DFT results

Formula & Theory & Remark & Result \\
\hline
Pt$_{3}$Be on amorphous ZrO$_{2}$ & DFT-r2SCAN & a learned potential made the glass & work function of the parted electrode 4.99 eV; unrelaxed work of separation 2.05 J/m² \\
Pb on amorphous HfO$_{2}$ & DFT-r2SCAN & a learned potential made the glass & work function of the parted electrode 3.85 eV; unrelaxed work of separation 0.238 J/m² \\
Ba3Au on amorphous HfO2 & DFT-r2SCAN & a learned potential made the glass & work function of the parted electrode 2.31 eV \\
CrMo on amorphous HfO2 & DFT-r2SCAN & a learned potential made the glass & work function of the parted electrode 4.02 eV; unrelaxed work of separation 2.74 J/m² \\
SrTi on amorphous HfSiO$_{4}$ & DFT-r2SCAN & a learned potential made the glass & work function of the parted electrode 2.53 eV; unrelaxed work of separation 2.54 J/m² \\
BaPt on amorphous Al2O3 & DFT-r2SCAN & a learned potential made the glass & work function of the parted electrode 2.19 eV; unrelaxed work of separation 1.48 J/m² \\
Ca on amorphous ZrO2 & DFT-r2SCAN & a learned potential made the glass & work function of the parted electrode 2.89 eV \\
CaLa on amorphous HfO2 & DFT-r2SCAN & a learned potential made the glass & work function of the parted electrode 2.80 eV \\